compound; system; theory; remark; result
the reaction AlH3Cl* + WOCl3* → WHOCl3* + AlH2Cl* on W(110); -; optB88-vdW//rev-vdW-DF2; this method puts whole depositions too far uphill; reaction energy (each species adsorbed separately) 0.55 eV
the reaction HCOOH* + F* → HCOO* + HF* on Mo(110); -; rev-vdW-DF2; not checked against measurements; reaction energy (each species adsorbed separately) 0.54 eV
the reaction SiCl3N(CH3)2* → N(CH3)2* + SiCl3* on Ni-terminated δ-Ni2Si(100) (axes b < a < c); -; r²SCAN+rVV10//rev-vdW-DF2; not checked against measurements; reaction energy (each species adsorbed separately) -0.44 eV
aminated m-HfO₂(001) slab carrying bridge-bonded NH₂ (3.8 nm⁻²) and bridge-bonded OH (3.8 nm⁻²); "reaction BuSH → SBu* + H* (by S-H scission; BuSH = butanethiol), 1.06 nm² supercell"; r²SCAN+rVV10; "not checked against measurements; the slab has a lower form"; reaction energy (from the separated reactants to the adsorbed products, with the surface annealed) -0.81 eV
reaction Ru(Me-amd)2* → Ru(Me-amd)* + Me-amd* on Ru(0001); Me-amd: N,N'-dimethylacetamidinate; RPBE//rev-vdW-DF2; this method puts whole depositions too far uphill; reaction energy (each species adsorbed separately) -0.49 eV
pristine Cu(111); "reaction AcOH → OAc* + H* (by O-H scission; AcOH = acetic acid), 0.88 nm² supercell"; optB88-vdW//r²SCAN+rVV10; not checked against measurements; reaction energy (from the separated reactants to the adsorbed products) -0.79 eV
glassy Ta₃N₅; reaction Ta-N + H2O → Ta-OH + H-N of one molecule with one Ta-N bond, one bond chosen for a low-lying TS, d(Ta–N) = 2.06 Å, ∠Ta–N–Ta = 103° and 119° from this bond, 6 N on the attacked Ta, 3 Ta on the leaving N; r²SCAN+rVV10; "this method missed its lab check on reaction energies; a learned potential made the glass; other bonds change too; the search is unsure in glasses with a metal; the attacked bond doesn't fully break"; reaction energy (from the free gas and the empty glass, negative if favourable) -0.90 eV
reaction cyclo[CH2CH2CH2CH2CH]* → cyclo[CH2CH2CH2CHCH]* + H* on Si-terminated ZrSi2(021) (axes c < a < b); -; RPBE//rev-vdW-DF2; not checked against measurements; reaction energy (each species adsorbed separately) 0.26 eV
dissociation of adsorbed CH₃CHCHC(CH₃)O into CH₃CCHC(CH₃)O* and H* on Al-terminated θ-CuAl₂(001); -; r²SCAN+rVV10//rev-vdW-DF2; not checked against measurements; reaction energy (each species adsorbed separately) 0.45 eV
the reaction C2H6* → 2 CH3* on Al/Ni-terminated NiAl(110); -; rev-vdW-DF2; not checked against measurements; reaction energy (each species adsorbed separately) 1.03 eV
Ti(NH₂)Cl(a) → Ti(NH)Cl(a) + H(a) on TiN(100)-N/Ti; -; r²SCAN+rVV10//rev-vdW-DF2; this method puts whole depositions too far uphill; reaction energy (each species adsorbed separately) 0.57 eV
clean InP (110); reaction Be (adatom) + In (top layer) → Be (top layer) + In (adatom) (an adatom's exchange into the top layer), 1.47 nm² surface cell; ωB97M-V//r²SCAN+rVV10; not checked against measurements; reaction energy -1.21 eV